First-principles data

compound; symmetry; system; functional; result
Zr5Ga3; I4/mcm; (101) surface, 11.9 Å film; LDA; density of states within about 0.2 eV of the Fermi level 1.218 states/eV per atom
Al2 Cu1 Ni2; R3m; -; PBEsol; "density of states within about 0.2 eV of the Fermi level 0.473 states/eV per atom; shear modulus (Hill average) 59.91 GPa; Young's modulus (Hill average) 159.1 GPa; elastic constant C11 234.2 GPa; elastic constant C12 111.6 GPa; elastic constant C13 94.24 GPa"
(10-10) Ge2 Pd6 S1 surface; P-62m; 17.9 Å film; MVS; density of states within about 0.2 eV of the Fermi level 0.416 states/eV per atom
Cu1 Ni1 Y1; -; (110) film, about 9 Å thick (on the ordered crystal's own axes), with Au for the outermost Cu; r2SCAN; density of states within about 0.2 eV of the Fermi level 0.626 states/eV per atom
LaAu3Ge; Cm; -; r2SCAN; density of states within about 0.2 eV of the Fermi level 0.408 states/eV per atom
(101) Al1 Ru2 Sc3 surface; P4/mmm; 12.3 Å film; r2SCAN+SOC; density of states within about 0.2 eV of the Fermi level 0.627 states/eV per atom
(110) Hf2 N5 Zr3 surface; I4/mmm; 9.1 Å film; r2SCAN+SOC; density of states within about 0.2 eV of the Fermi level 0.369 states/eV per atom
titanous chloride (TiCl3); C2/c; sheet, 2 layers; LDA; "density of states within about 0.2 eV of the Fermi level 0.829 states/eV per atom; spin polarisation near the Fermi level 99.64 %; largest spin moment on one atom 0.877 μB"
CaPd2Sn; Pna21; (100) surface, 7.5 Å film; r2SCAN; density of states within about 0.2 eV of the Fermi level 0.527 states/eV per atom
Sc3 Se1; -; (001) film, about 8 Å thick; PBEsol; density of states within about 0.2 eV of the Fermi level 1.248 states/eV per atom
(100) Co1 Ir1 surface; Pnma; 9.1 Å film; r2SCAN; "density of states within about 0.2 eV of the Fermi level 1.190 states/eV per atom; spin polarisation near the Fermi level 6.17 %; largest spin moment on one atom 2.073 μB"
Ge1 Si1 Sn2; P-3m1; -; PBEsol; "density of states within about 0.2 eV of the Fermi level 0.277 states/eV per atom; shear modulus (Hill average) 21.93 GPa; Young's modulus (Hill average) 57.71 GPa; elastic constant C11 74.19 GPa; elastic constant C12 41.27 GPa; elastic constant C13 32.27 GPa"
PdAuAgIn; I-4m2; (100) surface, 8.3 Å film; HSE06; density of states within about 0.2 eV of the Fermi level 0.298 states/eV per atom
Sc3NiGa3Ge2; P-62m; -; PBEsol; "density of states within about 0.2 eV of the Fermi level 0.516 states/eV per atom; shear modulus (Hill average) 56.91 GPa; Young's modulus (Hill average) 144.0 GPa; elastic constant C11 155.3 GPa; elastic constant C12 82.49 GPa; elastic constant C13 63.57 GPa"
(110) Ba5 Ga1 surface; P4/mmm; 5.8 Å film; HSE06; density of states within about 0.2 eV of the Fermi level 1.245 states/eV per atom
Al2 Ba3 Sn2; Immm; -; OFR2; density of states within about 0.2 eV of the Fermi level 0.355 states/eV per atom